Computed values

Pr2PdHfO7 [Imma], neutral vacancy on the O sublattice, O-rich by r²SCAN => formation energy 2.08 eV
Al2CmN3 [Cmc2_1], neutral vacancy on the N sublattice, N-rich by r²SCAN => formation energy 4.46 eV